* LiCaAs (lithium calcium arsenide) (space group Pnma): r2SCAN conduction-band effective mass 0.52 m0